{"compound": "ZnBe2O3", "space_group": "Imm2", "system": "temperature: 300", "method": "r2SCAN meta-GGA", "lattice thermal conductivity along [001] at 300 K obtained by solving the BTE with r2SCAN force constants [W/m·K]": 37.53}
{"compound": "hexagonal YGaO₃", "space_group": "P6₃cm", "system": "temperature: 300", "method": "r2SCAN meta-GGA", "lattice thermal conductivity along [001] at 300 K obtained by solving the BTE with r2SCAN force constants [W/m·K]": 14.47}
{"compound": "Nd3O4F", "space_group": "R-3m", "system": "temperature: 300", "method": "r2SCAN meta-GGA", "lattice thermal conductivity along [001] at 300 K obtained by solving the BTE with r2SCAN force constants [W/m·K]": 2.66}
{"compound": "monoclinic MgAl₃SiN₅", "space_group": "P2₁", "system": "temperature: 300", "method": "r²SCAN+rVV10", "lattice thermal conductivity along [001] at 300 K obtained by solving the BTE with r2SCAN force constants [W/m·K]": 104.28}